First-principles data

Q: What does HSE06 give for a defect pair of a nitrogen-for-phosphorus substitution and a vacant gallium site in GaP (charge -2, spin 1/2, about C1 symmetry, nucleus: P with 4 Ga at 2.36 to 2.41 Å, 7.45 Å from the atom with the most spin) (remark: the isotropic part lacks core polarization)?
A: The ³¹P principal hyperfine coupling constant (smallest in magnitude) is 17.9 MHz, the intermediate-magnitude principal value of the ³¹P hyperfine tensor is 18.6 MHz and the strongest principal phosphorus-31 hyperfine coupling is 55.1 MHz.